Calculated properties

| crystal | space group | case | theory | remark | result |
|---|---|---|---|---|---|
| hydroxylated monoclinic HfO2(-111) surface (2.3 terminal OH/nm², 2.3 bridging OH/nm²) | - | O atom (bonded to S, and to Hf of the surface; one of 2 alike) of intact adsorbed SO2, coverage 0.76 × 10¹⁴ cm⁻² | PBEsol ΔSCF on r2SCAN+rVV10 geometries | not checked against measurements | O 1s binding energy minus that of O bonded to S in gaseous SO2 -3.12 eV |
| SiH3SiH2 adsorbed on Ni/Si-terminated NiSi(111) precovered with 1.9 (EtCp) per nm² | - | 1.54 nm² cell | rev-vdW-DF2 | this method missed its lab check on clean surfaces; the clean surface's cell may differ in width | adsorption energy difference from the bare surface (positive if weaker) -0.04 eV |
| amorphous In-Ga-Zn oxide (In:Ga:Zn = 1:3:6) | - | O atom (bonded to 1 In and 2 Zn; 2.92 Å from the defect) at an O vacancy with one H 2.4 Å away (charge -1; as H on metal; the missing O was bonded to 2 In, 1 Ga and 1 Zn; the metals nearest to the vacant site are In at 1.7 Å, Ga at 1.9 Å, Zn at 2.3 Å, In at 2.6 Å and Zn at 3.4 Å) | DFT (r2SCAN) | not checked against measurements; a learned potential made the glass; it may ionize in a larger cell; metals trap two of the electrons, and in HSE06 such forms are almost never as stable as charge +1; without the cell's charged background, about 0.2 eV higher per unit of positive charge; with the core hole its sign may differ | ΔEB(O 1s, initial state) with respect to the pristine-film O average -0.48 eV; ΔEB(O 1s, initial state) with respect to the same site in the defect-free cell 0.13 eV |
| AB-type thermal ALD of Ir on the Ir(111) surface (A = Ir(hfac)(CO)2, B = O3) | - | doses: 10 Pa for 2 s then 100 Pa for 10 s, with 5 s purges, hfac: hexafluoroacetylacetonate | a mean-field microkinetic model on rev-vdW-DF2 (worse than guessing on published processes) | this model missed its lab check; the model has no sink for the precursor's carbon, so any that stays limits growth; no sign that the precursor is stable; saturation is unsure, as dense layers rebuild the surface; the precursor may go on decomposing, so the real window may end far lower; the film may be impure; near this end, the outcome rests on a by-product's vapour pressure, which is very unsure | upper temperature limit of the ALD window (scanned from 50 to 400 °C) 400 °C |
| wurtzite AlN | P63mc | interstitial As, neutral, 1 unpaired electron, 1e20 defects/cm³, averaged over directions | PBEsol (partly with r2SCAN force constants) + T-matrix and Boltzmann transport | the same calculation in r2SCAN missed its lab check; leaves out scattering by the defect's spin or reorientation | κ_lat at 300 K with defect-induced IFC changes alone (defect mass set to zero) 115 W/(m K) |
| amorphous In-Ga oxide (In:Ga = 1:1) | - | Ga atom (bonded to 4 O at 1.81 to 1.87 Å), defect-free, quenched sample 8 | DFT (r2SCAN) | such values missed their lab check; a learned potential made the glass | C_Q(⁷¹Ga) 23.8 MHz; asymmetry parameter of the nuclear quadrupole interaction 0.35 |
| gas-phase dissociation MoO2(NMe2)2⁺ → MoO2(NMe2) + NMe2⁺ (rearranged) | - | - | ωB97M-V//ωB97X-D3(BJ) | not checked against measurements | ΔE of dissociation at 0 K 1.05 eV |
| amorphous indium gallium zinc oxide with an atomic ratio of In:Ga:Zn = 1:1:4 | - | O atom (bonded to 2 Ga and 1 Zn; 3.43 Å from the defect) at an O vacancy with one H 4.2 Å away (charge -1; as H on metal; the missing O was bonded to 4 Zn; the metals nearest to the vacant site are Zn at 1.5 Å, Zn at 1.7 Å, In at 2.1 Å, Zn at 2.7 Å and Zn at 3.3 Å) | HSE06 on r2SCAN geometries | such values missed their lab check; a learned potential made the glass; it may ionize in a larger cell; metals trap two of the electrons, and in HSE06 such forms are almost never as stable as charge +1 | electric quadrupole coupling constant C_Q of the O-17 nucleus 5.16 MHz |
| In-Ga-O in the amorphous phase (In:Ga at. ratio 1:5) | - | O atom (bonded to 1 In and 3 Ga; 3.17 Å from the defect) at interstitial H (charge +1; as a hydroxyl; nearest metals Ga at 2.5 Å, In at 2.6 Å, Ga at 2.6 Å, In at 2.6 Å and Ga at 2.7 Å) | DFT (r2SCAN) | not checked against measurements; a learned potential made the glass; without the cell's charged background, about 0.2 eV higher per unit of positive charge; with the core hole its sign may differ | ΔEB(O 1s, initial state) with respect to the pristine-film O average 0.38 eV; ΔEB(O 1s, initial state) with respect to the same site in the defect-free cell 0.11 eV |
| 4H-silicon carbide | - | Cd replacing C, 4H phase, C h-site, charge q = 0, 2 unpaired spins | DFT (r2SCAN) | - | off-centre shift of cadmium relative to the lattice site 0.08 Å |
| PtSSe (Se-Pt-S from the bottom) on ZrS2 bilayer with both layers on AbC sites | - | stacking order: bottom → top, anions: uppercase, in-plane lattices: strained to match | optB86b-vdW | not checked against measurements | energy of the valence band top measured from the vacuum level above -6.517 eV; CB edge position vs. top vacuum level -6.129 eV |
| P42/nmc tetragonal Hf0.5Zr0.5O2:C (1.56% of anion sites) with charge-compensating V_O (1.56% of O sites) | - | zero pressure, one Hf16Zr16CO62 SQS | r2SCAN+rVV10 | - | effective number of nearest neighbors of Hf 6.5; mean interatomic distance from Hf to its bonded neighbors 2.134 Å; effective number of nearest neighbors of Zr 6.7; mean interatomic distance from Zr to its bonded neighbors 2.159 Å; effective number of nearest neighbors of O 3.3; mean interatomic distance from O to its bonded neighbors 2.146 Å |